SiH₃N(CH₃)₂* → N(CH₃)₂* + SiH₃* step on Si-terminated tetragonal-phase WSi₂(112) at a CO pre-coverage of 9.6 nm⁻², periodic surface cell of 1.24 square nanometres / optB88-vdW//rev-vdW-DF2 (remark: the same calculation in rev-vdW-DF2 missed its lab check on clean surfaces' barriers; the layer has a lower arrangement that the search missed; the surface itself rearranges; counts from the reactant's rearranged layer; the top may be too high, as its layer is in a higher form than the reactant's; the search may have missed a lower arrangement of the layer; may include a further rebuilding of the surface; the layer is metastable) / saddle-point energy with respect to the gaseous reactant 0.50 eV
amorphous In-Ga-O with In:Ga = 1:2, O atom (bonded to 1 In and 2 Ga; 3.69 Å from the defect) at an O vacancy (charge 0; the missing O was bonded to 3 Ga; nearest metals Ga at 1.6 Å, Ga at 1.7 Å, Ga at 2.3 Å, Ga at 2.9 Å and Ga at 3.1 Å) / DFT (r2SCAN) (remark: not checked against measurements; a learned potential made the glass; with the core hole its sign may differ) / initial-state ΔBE(O 1s) vs. the O mean in the defect-free film -0.25 eV / defect-induced initial-state shift in the O 1s binding energy of the same atom 0.04 eV
β-Si₃N₄(0001) with NH₂ and NH coverages of 6.0 and 6.0 nm⁻², band of the scissor of NH2 bonded to Si (4 modes per cell) at the reacting site before the step N-H* + HfCl4 → N-HfCl3* + HCl, slab model with a cell area of 1.5 nm² / DFT-PBEsol (remark: not checked against measurements) / per-cell infrared absorption intensity for light polarized normal to the surface 120 km/mol
amorphous In-Ga-O with In:Ga = 1:5, O atom (neighbours Ga at 1.80 Å (which has 4 O), Ga at 1.82 Å (3 O); 2.64 Å from the defect) at an O vacancy (charge 0; the missing O was bonded to 1 In and 2 Ga; nearest metals Ga at 1.3 Å, Ga at 1.8 Å, In at 2.4 Å, Ga at 3.3 Å and Ga at 3.6 Å), convolved with a 1 eV broadening function, energies calibrated on the observed peak of ZnO / r2SCAN with a full core hole (remark: not checked against measurements; a learned potential made the glass) / absolute height of the 1st of 5 peaks in the oxygen K-edge absorption spectrum 0.75 Mb / O K-edge absorption cross section at the 2nd of 5 peaks 0.68 Mb / O K-edge XANES peak cross-section (peak 3 of 5) 0.79 Mb / O K-edge absorption cross section at the 4th of 5 peaks 0.59 Mb / O K-edge absorption cross section at the 5th of 5 peaks 0.52 Mb
clean (100)-oriented tungsten surface, one impact of a neutral 25 eV He atom, normal incidence, impact parameters 1.86 Å and 1.91 Å to two topmost W atoms, T = 0 K, at maximum force on the projectile / RPBE on r2SCAN geometries (remark: not checked against measurements; one trajectory, not a mean) / potential energy referenced to the undisturbed surface and a distant projectile 22.89 eV
an Al dangling bond (backed by three N) with added F near the interface of Si3N4 on the polar faces of Al0.25Ga0.75N, 0.7 Å into the Al0.25Ga0.75N from interface 1, the metal face, (0001), of Al0.25Ga0.75N against Si3N4 / DFT (r2SCAN) (remark: one site in one model; the site was built around H, so may be tight; a lower structure may be missing; not checked against measurements) / Eb (>0 bound) vs. interstitial F at 6.0 Å in Al₀.₂₅Ga₀.₇₅N, EF = E_VBM(Al₀.₂₅Ga₀.₇₅N) 4.30 eV / fluorine binding energy (> 0 if bound) relative to the interstitial 6.0 Å within Al₀.₂₅Ga₀.₇₅N, EF at mid-gap of Al₀.₂₅Ga₀.₇₅N 4.30 eV / binding energy (bound if positive) versus interstitial F at a depth of 6.0 Å in Al₀.₂₅Ga₀.₇₅N, Fermi energy at the CBM of Al₀.₂₅Ga₀.₇₅N 3.92 eV
intermetallic Pd₂Al₃ (P3̄m1, no. 164), free-standing [0001] nanowire (d = 0.82 nm), longitudinal transport at 300 K, one 17-atom Al₁₀Pd₇ unit per period / PBEsol + non-self-consistent spin-orbit coupling on rescaled r2SCAN geometries (remark: not checked against measurements) / G_ball 4.16 G₀ / area-specific ballistic conductance G_bal/A 0.618 ×10¹⁵ S/m² / conductance per unit cross section relative to bulk in the ballistic limit 1.38 / conductivity relative to bulk at the same constant relaxation time 0.930
m-HfO₂(001)/a-SiO₂ heterostructure, O atom (bonded to 2 Si at 1.64 to 1.66 Å and 1 Hf at 2.64 Å; 3.7 Å from the defect's centre; 1.1 Å into the amorphous SiO2 from the interface) at an O vacancy with added 2 H (charge 0; 0.3 Å into the amorphous SiO2 from the interface) in a stack / HSE06 ΔSCF (remark: atoms' shifts narrowly missed their lab check; one small model of the interface; atoms move off their sites; includes this model's interface dipole) / shift in the oxygen 1s binding energy from its average in the interior of the monoclinic HfO₂ in the structure without the defect 1.99 eV
AuAl2 (Fm-3m), Bi migration by the vacancy mechanism, on Al's site, paired with a vacancy of Al, rich limits set by the pure elements or spontaneous vacancies, ignoring other compounds / RPBE on r2SCAN geometries (remark: the same calculation in r2SCAN missed its lab check; an upper bound; diffusion in real samples may be far faster) / activation energy for diffusion including vacancy formation in the gold-rich limit 1.11 eV / activation energy for diffusion including vacancy formation in the aluminum-rich limit 1.74 eV
atomic N on the Cu(100) surface, the most weakly bound atom of an adsorbed layer of 10.2 N atoms/nm² (6 per cell), with the others left on the surface, most stable site / rev-vdW-DF2 (remark: metastable, as a structure with two adatoms bonded lies lower) / vertical offset of N above the highest atoms of the clean substrate 0.21 Å / N–Cu nearest-neighbour distance 1.80 Å / distance d_N–N to the nearest neighbouring N of the overlayer 2.58 Å / partial charge on N from Bader analysis -1.06 e
interstitial H near the interface of amorphous Al2O3 on β-Ga2O3(-201), 4.7 Å into the amorphous Al2O3 from interface 1, bonded to 1 O at charge +1, bonded to 2 Al at charge -1 / TASK (remark: one site in one model; one charge is only metastable; its depth differs with its charge; the same calculation in HSE06 missed its lab check) / (+1/0) charge-state transition level above the valence-band edge of β-Ga₂O₃ 6.43 eV / (+1/-1) charge-state transition level above the valence-band edge of β-Ga₂O₃ 4.70 eV
F on O's site in amorphous In-Ga-Zn oxide (In:Ga:Zn = 1:1:4), mean over sites / DFT (r2SCAN) (remark: a learned potential made the glass; not checked against measurements; a lower hop is often missed; one hop doesn't show how mobile it is) / minimum migration barrier for a single F hop in the +1 charge state 1.43 eV